1. intermetallic Li11Ir7Pt4Ga22 [I4/mmm, No. 139]: r²SCAN formation energy -0.58 eV per atom
2. TiN/HfO2/SiO2 (t_HfO2 = 1.8 nm, t_SiO2 = 0.7 nm, O plane with 2 N): our DFT code (LDA) threshold voltage 0.0308 V, log10 of the gate leakage -2.73 A/cm², channel charge 10.6 10¹²/cm², effective work function 4.24 eV, work of separation 6.32 J/m²
3. Os/Co2/Ag1 stack under +0.5% strain: Quantum ESPRESSO (ultrasoft) work function 4.56 eV
4. Si: silicon with 2 Pt and 2 H added, in charge state −2, structure 56c6e4: our DFT code (PBEsol) energy from the start 0.13 eV
5. actinium palladium arsenide Ac3Pd2As2 [R-3m, No. 166], (10-17) face: r²SCAN work function 3.09 eV
6. intermetallic AcAuPb(110) surface [F-43m, No. 216]: r²SCAN work function 3.49 eV
7. neodymium indium telluride NdInTe3 [Cmcm, No. 63]: r²SCAN formation energy -1.04 eV per atom
8. iron cobalt phosphide FeCoP4 [P2/m, No. 10]: r²SCAN volume 12.8 Å³ per atom
9. calcium beryllium oxide CaBeO2 [P3_121, No. 152]: r²SCAN+rVV10 volume 10.4 Å³ per atom
10. intermetallic ThIrIn(11-21) surface [P-62m, No. 189]: RPBE adsorption energy of C by RPBE 2.75 eV
11. cesium potassium iodide CsKI2 [Fm-3m, No. 225]: r²SCAN electronic permittivity by r2SCAN 3.16
12. barium lanthanum gold germanide BaLa2Au3Ge3 [P3m1, No. 156]: GGA-PBE formation energy -0.82 eV per atom
13. Ni2Ge [Pnma]: r²SCAN theoretical band gap 0.00 eV
14. β-BaCu4S3: r²SCAN theoretical band gap 0.23 eV
15. BiPO4 [I4_1/amd, No. 141]: r²SCAN hole self-trapping energy 0.74 eV, depth of the self-trapped hole's level 2.17 eV
16. Re3TeSe4 [P-1]: HSE06 theoretical least direct gap 0.54 eV